Simulation summary

When Ca3 Rh2 Zn3 (Cmcm, No. 63) is calculated with r²SCAN, the plasma frequency is 3.27 eV, the rms electron group velocity at EF is 4.39 ×10⁵ m/s, the resistivity–mean free path product (ρλ) is 22.7 ×10⁻¹⁶ Ω m², the ωp,min is 2.49 eV, the largest principal value of ωp is 4.03 eV and the best-axis ρλ is 17.3 ×10⁻¹⁶ Ω m².